a (11-20)-oriented TaRu surface (space group #166) (7.3 Å thick film) was studied in MACE-MPA-0 (machine-learned potential), where its surface energy per unit area equals 2.28 J m⁻².

a (0001)-oriented MoAlSi surface (space group #153) (4.4 Å thick film) was studied in PET-MAD-S 1.6 (machine-learned potential), where its surface energy per unit area equals 2.26 J m⁻².

Within GGA-PBE, a (11-20)-oriented ordered Sc0.75Al0.25N surface (space group #166) (4.7 Å thick film) is found to have a surface energy per unit area of 2.85 J m⁻².

a (001)-oriented B20 manganese silicide surface (space group #198) (6.8 Å thick film) was studied in GGA-PBE, where its surface energy per unit area equals 2.04 J m⁻².

Within PET-OMat-S (machine-learned potential), a (001)-oriented rock-salt lead monotelluride surface (space group #225) (9.7 Å thick film) is found to have a surface energy per unit area of 0.17 J m⁻².

Within MEAM (force field), a (111)-oriented Al3Co surface (space group #221) (6.5 Å thick film) is found to have a surface energy per unit area of 1.15 J m⁻².

a (11-20)-oriented KCaCO3F surface (space group #187) (12.9 Å thick film) was studied in r2SCAN+D3(BJ)-ATM, where its surface energy per unit area equals 0.62 J m⁻².

Within rev-vdW-DF2, a (010)-oriented ordered Sc0.8In0.2N surface (space group #71) (4.6 Å thick film) (remark: doubtful: it includes the strain energy of another functional's geometry) is found to have a surface energy per unit area of 1.31 J m⁻².

a (110)-oriented B1 magnesium monoxide surface (6.0 Å thick film) was studied in GGA-PBE, where its surface energy per unit area equals 2.11 J m⁻². In experiments on MgO (Fm-3m), the mean surface energy is 1 J/m² (298 K, in vacuum or inert gas).

a (11-20)-oriented hexagonal tungstia surface (space group #191) (4.9 Å thick film) was studied in GGA-PBEsol, where its surface energy per unit area equals 2.01 J m⁻².

a (100)-oriented ordered NaCl0.6Br0.4 surface (space group #12) (18.2 Å thick film) was studied in GGA-PBEsol, where its surface energy per unit area equals 0.22 J m⁻².

The (110) facet of tetrataenite (FeNi) (5.2 Å thick film) was studied in GGA-PBE, where its surface energy per unit area equals 2.37 J m⁻².

a (100)-oriented tetragonal zirconium(IV) oxide surface (5.4 Å thick film) was studied in MACE-MPA-0 (machine-learned potential), where its surface energy per unit area equals 1.49 J m⁻². Measurements on ZrO2 (tetragonal, P42/nmc) find a mean surface energy of 0.9 J/m² (powder, nanostructure, surface enthalpy, nanocrystalline, area from XRD crystallite size, oxide melt solution calorimetry).

Within PET-OMat-S (machine-learned potential), the (11-20) surface of Ge7C (space group P3m1) (5.7 Å film) is found to have a surface energy per unit area of 0.46 J m⁻².

a (100)-oriented TaW surface (space group #12) (6.4 Å thick film) was studied in r²SCAN (remark: doubtful: it includes the strain energy of another functional's geometry), where its surface energy per unit area equals 3.74 J m⁻².

The (100) surface of ZrSiS (space group P4/nmm) (10.5 Å film) was studied in LAK (remark: doubtful: it includes the strain energy of another functional's geometry), where its surface energy per unit area equals 1.57 J m⁻².

a (10-10)-oriented CoPd surface (space group #166) (5.4 Å thick film) was studied in MEAM (force field), where its surface energy per unit area equals 2.00 J m⁻².

The (001) surface of Cr (space group Im-3m) (9.9 Å film) was studied in MEAM (force field), where its surface energy per unit area equals 2.36 J m⁻². Experimentally, Cr (Im-3m) has a mean surface energy of 2.3 J/m² (solid-vapor, at the melting point).

a (110)-oriented Fe2PtNi surface (space group #47) (8.6 Å thick film) was studied in EAM (force field), where its surface energy per unit area equals 2.13 J m⁻².

Within AM05, a (110)-oriented ordered Sr0.5Ca0.5 surface (space group #123) (14.4 Å thick film) is found to have a surface energy per unit area of 0.43 J m⁻².

The (110) surface of ZrTi2N3 (space group I4/mmm) (8.7 Å film) was studied in r²SCAN (remark: doubtful: it includes the strain energy of another functional's geometry), where its surface energy per unit area equals 1.41 J m⁻².

a (010)-oriented AgBi2S3Br surface (space group #11) (10.0 Å thick film) was studied in SevenNet-l3i5 (machine-learned potential), where its surface energy per unit area equals 0.27 J m⁻².

Within GGA-PBE, a (10-10)-oriented C14 Be2V surface (3.8 Å thick film) (remark: doubtful: it includes the strain energy of another functional's geometry) is found to have a surface energy per unit area of 3.26 J m⁻².

The (110) facet of β-brass (CuZn) (space group #221) (14.7 Å thick film) was studied in PBEsol+D3(BJ) (remark: doubtful: it includes the strain energy of another functional's geometry), where its surface energy per unit area equals 2.30 J m⁻².